Calculated properties

Calculations on Bi on Ge's site next to In on Ge's site in diamond-cubic Ge (space group Fd-3m) (at the measured lattice, charge 0) with r²SCAN (remark: such values missed their lab check; one k-point can split like atoms by about 0.3 eV) yield an initial-state Ge 2p binding-energy shift from the perfect crystal (mean over 3 atoms 3.1 Å from the defect's centre) of -0.43 eV, an initial-state Ge 2p binding-energy shift from the perfect crystal (mean over 3 atoms 3.4 Å from the defect's centre) of 0.12 eV, an initial-state Ge 2p binding-energy shift from the perfect crystal (mean over 5 atoms 4.3 Å from the defect's centre) of 0.06 eV and an initial-state Ge 2p binding-energy shift from the perfect crystal (mean over 3 atoms 5.0 Å from the defect's centre) of -0.09 eV.